{"compound": "intermediate in the aqueous oxidation of the Si-C bond of Si(OH)2F-CH3 (a cluster model of a low-k organosilicate) by HO2⁻", "system": "3 further explicit waters, etchant at 1 mol/L, multistep oxidation; at this point: adduct", "method": "ωB97M-V/SMD//B3LYP-D4", "Wiberg index of the scissile Si–C bond to the leaving group": 0.75, "IAO-derived charge of the silicon center [e]": 1.82, "q_IAO(leaving C) [e]": -0.93}
{"compound": "first transition state in the aqueous cleavage of the Si-C bond of Si(OH)3-CH2F (a cluster model of a low-k film, as made or after a plasma) by F⁻", "system": "3 further explicit waters, etchant at 1 mol/L, associative path; at this point: Si-F forms", "method": "ωB97M-V/SMD//B3LYP-D4", "Wiberg index of the scissile Si–C bond to the leaving group": 0.73, "IAO-derived charge of the silicon center [e]": 1.81, "q_IAO(leaving C) [e]": -0.38, "Si-F WBO (bond being formed)": 0.18}